According to RPBE-D3//r²SCAN+rVV10, SiHMe3 adsorbed on α-cristobalite SiO2(101) with 4.9 single silanols per nm² (molecular adsorbate, areal density 0.61 nm⁻²) (remark: the same calculation in r2SCAN+rVV10 missed its lab check) has an adsorption energy (negative if bound) of -0.39 eV.